DFT results

r2SCAN gives SrAg6F8 (R-3) a B/G ratio of 9.34, a speed of longitudinal sound waves of 3.34 km s⁻¹, a S-wave velocity VS of 1.02 km s⁻¹, an average sound velocity of 1.16 km s⁻¹, a Debye temperature θD of 139 K and a minimum phonon thermal conductivity of 0.48 W/mK.
r2SCAN predicts that Mg2HfPt9 (P4/mmm) (remark: metallic, and in good metals electrons carry most of the heat) has a B/G ratio of 2.31, a speed of longitudinal sound waves of 4.41 km s⁻¹, a S-wave velocity VS of 2.31 km s⁻¹, an average sound velocity of 2.59 km s⁻¹, a Debye temperature θD of 309 K and a minimum phonon thermal conductivity of 0.81 W/mK.
r2SCAN gives Y3IrAu2In3 (P-62m) (remark: metallic, and in good metals electrons carry most of the heat) a B/G ratio of 2.43, a speed of longitudinal sound waves of 3.96 km s⁻¹, a S-wave velocity VS of 2.04 km s⁻¹, an average sound velocity of 2.29 km s⁻¹, a Debye temperature θD of 242 K and a minimum phonon thermal conductivity of 0.56 W/mK.
r2SCAN gives NbMnNi2 (P4/mmm) (remark: metallic, and in good metals electrons carry most of the heat) a B/G ratio of 1.95, a speed of longitudinal sound waves of 5.87 km s⁻¹, a S-wave velocity VS of 3.24 km s⁻¹, an average sound velocity of 3.61 km s⁻¹, a Debye temperature θD of 461 K and a minimum phonon thermal conductivity of 1.3 W/mK.
r2SCAN gives Ba2Sn6Bi (P-3m1) (remark: metallic, and in good metals electrons carry most of the heat) a B/G ratio of 3.91, a speed of longitudinal sound waves of 2.87 km s⁻¹, a S-wave velocity VS of 1.25 km s⁻¹, an average sound velocity of 1.42 km s⁻¹, a Debye temperature θD of 132 K and a minimum phonon thermal conductivity of 0.29 W/mK.
r2SCAN predicts that ZrCo2Ga3 (P6/mmm) (remark: metallic, and in good metals electrons carry most of the heat) has a B/G ratio of 1.66, a speed of longitudinal sound waves of 5.78 km s⁻¹, a S-wave velocity VS of 3.34 km s⁻¹, an average sound velocity of 3.71 km s⁻¹, a Debye temperature θD of 455 K and a minimum phonon thermal conductivity of 1.2 W/mK.
r2SCAN gives La2Ni3Zn2 (C2/m) (remark: metallic, and in good metals electrons carry most of the heat) a B/G ratio of 5.14, a speed of longitudinal sound waves of 3.84 km s⁻¹, a S-wave velocity VS of 1.51 km s⁻¹, an average sound velocity of 1.71 km s⁻¹, a Debye temperature θD of 188 K and a minimum phonon thermal conductivity of 0.52 W/mK.
r2SCAN+rVV10 gives CsMgBr3 (cesium magnesium bromide) (P63/mmc) a B/G ratio of 2.23, a speed of longitudinal sound waves of 2.66 km s⁻¹, a S-wave velocity VS of 1.41 km s⁻¹, an average sound velocity of 1.57 km s⁻¹, a Debye temperature θD of 148 K and a minimum phonon thermal conductivity of 0.30 W/mK.
r2SCAN gives Zr6CON2 (R3) (remark: metallic, and in good metals electrons carry most of the heat) a B/G ratio of 1.71, a speed of longitudinal sound waves of 7.11 km s⁻¹, a S-wave velocity VS of 4.07 km s⁻¹, an average sound velocity of 4.52 km s⁻¹, a Debye temperature θD of 550 K and a minimum phonon thermal conductivity of 1.4 W/mK.
r2SCAN predicts that Zr6RuRh (I4/mmm) (remark: metallic, and in good metals electrons carry most of the heat) has a B/G ratio of 2.47, a speed of longitudinal sound waves of 4.93 km s⁻¹, a S-wave velocity VS of 2.53 km s⁻¹, an average sound velocity of 2.83 km s⁻¹, a Debye temperature θD of 310 K and a minimum phonon thermal conductivity of 0.75 W/mK.
r2SCAN+U predicts that ZnCoFe4O8 (R3m) has a B/G ratio of 2.66, a speed of longitudinal sound waves of 7.28 km s⁻¹, a S-wave velocity VS of 3.64 km s⁻¹, an average sound velocity of 4.09 km s⁻¹, a Debye temperature θD of 552 K and a minimum phonon thermal conductivity of 1.7 W/mK.
r2SCAN+rVV10 gives MgSb2Se4 (C2/m) a B/G ratio of 2.11, a speed of longitudinal sound waves of 2.56 km s⁻¹, a S-wave velocity VS of 1.38 km s⁻¹, an average sound velocity of 1.54 km s⁻¹, a Debye temperature θD of 150 K and a minimum phonon thermal conductivity of 0.32 W/mK.